Calculated properties

[PBE0-D3(BJ)//ωB97X-D3(BJ)] gas-phase dissociative ionization e⁻ + MoO(acac)2 → MoO(acac)⁺ + acac + 2 e⁻, acac: acetylacetonato (remark: not checked against measurements): thermochemical threshold energy at 0 K = 10.60 eV
[HSE06-D3(BJ)//r²SCAN+rVV10] hydrogen-covered silicon (001) 2×1 surface, neutral S atom on Si's site, 2.36 nm² cell (remark: r2SCAN+rVV10 missed its lab check; includes a rearrangement of the surface): segregation energy from the ninth atomic layer to the top atomic layer (negative if favourable) = -0.81 eV, segregation energy from the ninth atomic layer to the third atomic layer (under a dimer row) (negative if favourable) = -0.55 eV
[hybrid DFT (HSE06)] silicon carbodiimide nitride (Aea2), As at an interstitial site: distance from the As atom to its nearest neighbour, C (charge -3) = 1.99 Å
[DFT (r2SCAN)] a-In–Ga–Zn–O with cation ratio In:Ga:Zn = 2:1:1, In atom (with a share of the trapped electrons; neighbours O at 2.12, 2.12, 2.13 and 2.58 Å; nearest metal In at 2.73 Å; 4.97 Å from the defect) at interstitial H (charge -1; as a hydroxyl; nearest metals In at 2.7 Å, In at 2.8 Å, In at 2.9 Å, Ga at 2.9 Å and Ga at 2.9 Å) (remark: not checked against measurements; a learned potential made the glass; metals trap two of the electrons, and in HSE06 such forms are almost never as stable as charge +1; includes a lasting rearrangement of the glass; without the cell's charged background, about 0.2 eV higher per unit of positive charge; with the core hole its sign may differ): initial-state In 1s binding-energy shift (relative to its element's mean in the defect-free film) = 0.14 eV, initial-state In 1s binding-energy shift (relative to the same atom without the defect) = -0.16 eV
[HSE06 on r²SCAN+rVV10 geometries] polar orthorhombic (Pca21) ZrO2 with Si on 12.5% of the cation sites, with the dopants filling adjacent cation planes in turn, normal to the polar phase's a axis, stress-free, Zr28Si4O64 cell, uniform polarization reversal through the tetragonal structure (remark: not checked against measurements; the tetragonal structure is distorted; the reversed state isn't stable): barrier to reach the tetragonal phase = 12.0 meV per formula unit
[harmonic transition-state theory on optB88-vdW//rev-vdW-DF2] decomposition of surface-bound SiH₄ to surface-bound SiH₃ and H on Mo(110) with 8.0 coadsorbed O atoms per nm², 1.12 nm² cell (remark: the same calculation in rev-vdW-DF2 missed its lab check on clean surfaces' barriers; the layer rearranges into a higher form than its reference, and a lower one may exist; an adsorbed state may be short-lived; it may split as it lands): log10 of the forward rate constant in s⁻¹ (200 °C) = 10.4, log10 of the forward rate constant in s⁻¹ (300 °C) = 10.9, log10 of the forward rate constant in s⁻¹ (400 °C) = 11.3
[RPBE] Σ43 (335)[1-10] symmetric tilt grain boundary in CsCl-type IrAl (remark: not checked against measurements): grain boundary energy = 1.247 J/m²
[transition-state theory on r²SCAN+rVV10] bare ruthenium(0001), reaction [C4H9S]* + TiCl4 → Cl* + [C4H9S]TiCl3 at a full inhibitor layer of butanethiol (bound by BuSH → C4H9S* + ½ H2; 5.7 per nm²), 1.57 nm² cell, gas at 10 Pa (remark: not checked against measurements; from a constrained structure, not a true saddle; the top may be a constrained point on the way into the layer; with estimated vibrations): Arrhenius activation energy of the reaction from the adsorbed state (250 °C) = 2.46 eV, log10 of the prefactor of the reaction from the adsorbed state in s⁻¹ (250 °C) = 12.1, log10 of the rate constant of the reaction from the adsorbed state in s⁻¹ (250 °C) = -11.7, log10 of the reaction probability per collision (250 °C) = -22.6